First-principles data

Task: estimate the MACE-MPA-0 (machine-learned potential) result for ordered LiSe₀.₇₅S₀.₂₅ (P3m1) (+5.4% [0001]/[11-20] shear strain).
Answer: strain energy 0.096 meV per atom and shearing stress -0.004 GPa

Q: What does DFT (PBEsol) give for ordered Sc₀.₅Ga₀.₅N (Cm) (+2% strain applied along the [010] axis)?
A: The strain energy is 2.766 meV per atom and the σ_uniaxial (tensile > 0) is 3.538 GPa.

Task: estimate the rVV10 result for ordered GaTe₀.₅S₀.₅ (P-3m1) (+2.25% [1-100]/[0001] shear strain).
Answer: strain energy 0.413 meV per atom and shearing stress 0.218 GPa

Q: What does DFT (r2SCAN) give for ordered Ba₀.₅Ca₀.₅InAlTe₄ (P422) (-2% isotropic strain within the (001) plane)?
A: The strain energy is 4.784 meV per atom and the average in-plane normal stress (+ tensile, − compressive) is -1.108 GPa.

Q: What does DFT (PBEsol) give for ordered Ga₀.₂Al₀.₈P (I-4) (+1.6% isotropic strain within the (001) plane)?
A: The strain energy is 3.989 meV per atom and the average in-plane normal stress (+ tensile, − compressive) is 1.955 GPa.

Task: estimate the DFT (PBEsol) result for 4H-SiC (P63mc) (-0.5% biaxial strain in the (10-10) plane).
Answer: strain energy 1.130 meV per atom and average in-plane normal stress (+ tensile, − compressive) -2.789 GPa

Task: estimate the PET-OMat-S (machine-learned potential) result for wurtzite CdSe (P63mc) (-1% biaxial strain in the (10-10) plane).
Answer: strain energy 1.253 meV per atom and average in-plane normal stress (+ tensile, − compressive) -0.678 GPa

Q: What does SevenNet-0 (machine-learned potential) give for Sn₄CuNi (P4/mmm) (+1.2% [110]/[001] shear strain)?
A: The strain energy is 0.098 meV per atom and the shearing stress is 0.117 GPa.

Q: What does DFT-LDA give for alpha-Bi₂Se₃ (uniaxially strained by +2.4% along [11-20], zero transverse strain)?
A: The strain energy is 4.559 meV per atom and the σ_uniaxial (tensile > 0) is 2.184 GPa.

Q: What does SevenNet-l3i5+D3(BJ) (machine-learned potential) give for Zn₇Se₄S₂Te (Cm) (+3.6% [001]/[010] shear strain)?
A: The strain energy is 2.896 meV per atom and the shearing stress is 1.152 GPa.

Q: What does PET-MAD-S 1.6 (machine-learned potential) give for CrV₇ (I4/mmm) (+3% isotropic strain within the (001) plane)?
A: The strain energy is 15.69 meV per atom and the average in-plane normal stress (+ tensile, − compressive) is 6.251 GPa.

Q: What does MACE-MPA-0 (machine-learned potential) give for Mo₆Ta (R-3m) ((0001) plane strained biaxially by +2%, remaining dimensions unchanged)?
A: The strain energy is 24.98 meV per atom and the average in-plane normal stress (+ tensile, − compressive) is 11.81 GPa.

Task: estimate the PET-OMAD-S (machine-learned potential) result for hexagonal Be₃N₂ (+2.4% isotropic strain within the (0001) plane).
Answer: strain energy 13.43 meV per atom and average in-plane normal stress (+ tensile, − compressive) 12.61 GPa

Task: estimate the MS-PBEl result for ordered Zr₀.₅Ti₀.₅O₂ (C2) (+1.5% isotropic strain within the (001) plane).
Answer: strain energy 3.936 meV per atom and average in-plane normal stress (+ tensile, − compressive) 3.144 GPa

Q: What does PET-MAD-S 1.6 (machine-learned potential) give for RaLi₄Sb₂ (R-3m) (+0.5% isotropic strain within the (0001) plane)?
A: The strain energy is 0.270 meV per atom and the average in-plane normal stress (+ tensile, − compressive) is 0.334 GPa.

Q: What does PET-OMAD-S (machine-learned potential) give for PbS₂ (I4/mcm) (uniaxially strained by +3.6% along [100], zero transverse strain)?
A: The strain energy is 7.037 meV per atom and the σ_uniaxial (tensile > 0) is 2.615 GPa.

Q: What does PET-MAD-S 1.6+D3(BJ) (machine-learned potential) give for TeO3 (R-3c) (-3% biaxial strain in the (0001) plane, other dimensions held)?
A: The strain energy is 16.56 meV per atom and the average in-plane normal stress (+ tensile, − compressive) is -8.512 GPa.

Q: What does GFN1-xTB (tight binding) give for ordered In₀.₅Ga₀.₅N (P3m1) (uniaxially strained by -3% along [0001], zero transverse strain)?
A: The strain energy is 7.218 meV per atom and the σ_uniaxial (tensile > 0) is -5.214 GPa.

Q: What does vdW-DF2 give for ordered Ga₀.₂₅Al₀.₇₅P₀.₂₅As₀.₇₅ (Cm) (-0.5% isotropic strain within the (010) plane)?
A: The strain energy is 0.527 meV per atom and the average in-plane normal stress (+ tensile, − compressive) is -0.686 GPa.

Q: What does DFT (PBEsol) give for ZnCdSSe (Cm) (+1% biaxial strain in the (001) plane)?
A: The strain energy is 1.203 meV per atom and the average in-plane normal stress (+ tensile, − compressive) is 0.817 GPa.

Q: What does PET-OMAD-S (machine-learned potential) give for PbSnGe₄S₂Te₄ (Cm) (+3% isotropic strain within the (001) plane)?
A: The strain energy is 7.276 meV per atom and the average in-plane normal stress (+ tensile, − compressive) is 1.479 GPa.

Task: estimate the SCAN+rVV10 result for Ga₇N₂P₂As₃ (R3m) (+1.5% isotropic strain within the (0001) plane).
Answer: strain energy 5.297 meV per atom and average in-plane normal stress (+ tensile, − compressive) 2.657 GPa

Q: What does DFT (PBEsol) give for ordered Mg₀.₅Zn₀.₅O (R3m) (-1% isotropic strain within the (0001) plane)?
A: The strain energy is 2.056 meV per atom and the average in-plane normal stress (+ tensile, − compressive) is -2.605 GPa.

Task: estimate the DFT (PBEsol) result for Li₃Sb (Fm-3m) (+3% isotropic strain within the (001) plane).
Answer: strain energy 4.089 meV per atom and average in-plane normal stress (+ tensile, − compressive) 1.274 GPa